First-principles data

MgZnO2 in space group Pmc2₁ with 3.12% Ce substitution on the Mg sublattice, 6.6×10²⁰ cm⁻³, ordered-alloy model without spin-orbit coupling, periodic arrangement of neutral dopant atoms, undoped bulk r2SCAN cell dimensions / LAK on r2SCAN geometries (remark: the same calculation in HSE06 missed its lab check) / m_opt,a of the pristine host under rigid-band electron doping to the same carrier concentration 0.432 m_0 / rigid-band optical effective mass of the undoped host along the b axis at the same electron density 0.449 m_0 / cc component of the optical mass tensor for undoped host bands rigidly filled to the same electron density 0.442 m_0